Calculated properties

Compound	Symmetry	Case	Method	Remark	Result
CZr(110) surface	No. 225	16.7 Å slab cut with a step profile, in-plane cell lengths 4.71 and 6.66 Å, Zr lying 1.54 Å inward of the outermost atom	r²SCAN	-	Bader charge 1.92 e; d$_{min}$(Zr-C) 2.2 Å
C(100) surface	No. 227	19.6 Å thick slab, cleaved between atomic layers 0.89 Å apart, reconstructed in a 2.52 × 5.03 Å surface cell, C atom 1.74 Å below the topmost atom	r²SCAN	-	Bader charge 0.03 e; shortest C-C interatomic distance 1.511 Å
ClNa(110) surface	No. 225	15.8 Å slab cut with a step profile, in-plane cell lengths 5.60 and 7.92 Å, Na lying 0.17 Å inward of the outermost atom	r²SCAN	-	Bader charge 0.89 e; d$_{min}$(Na-Cl) 2.672 Å
SZn(111) surface	No. 216	18.7 Å thick slab, stepped cut, 7.63 × 7.63 Å surface cell, γ = 60°, Zn atom 1.71 Å below the topmost atom on one of the two faces	r²SCAN	may depend on the slab's thickness	Bader charge 0.92 e; d$_{min}$(Zn-S) 2.265 Å
Si(100) surface	No. 227	19.0 Å thick slab, cleaved between atomic layers 1.36 Å apart, reconstructed in a 7.69 × 7.69 Å surface cell, Si atom 1.45 Å below the topmost atom	r²SCAN	-	Bader charge 0.04 e; shortest Si-Si interatomic distance 2.33 Å
HfSi$_{2}$(010) surface	No. 63	C49 structure, axes c < a < b, 21.9 Å slab, with a stepped cut in a cell of 3.64 × 7.31 Å, on one of the slab's two faces, for the Si atom 0.10 Å below the outermost atom	r²SCAN	-	Bader charge -0.10 e; shortest Si-Si interatomic distance 2.325 Å
AlRu(111) surface	No. 221	15.5 Å slab cut with a step profile, in-plane cell lengths 4.22 and 7.30 Å, Ru lying 1.39 Å inward of the outermost atom	r²SCAN	r2SCAN probably overstates the clean faces' magnetism	Bader charge -2.29 e; d$_{min}$(Ru-Al) 2.465 Å; site-resolved magnetic moment 0.26 μB
MoP(0001) surface	No. 187	WC-type structure, 15.9 Å slab, with a stepped cut in a cell of 3.24 × 5.60 Å, for the Mo atom 1.53 Å below the outermost atom	r²SCAN	-	Bader charge 0.72 e; d$_{min}$(Mo-P) 2.408 Å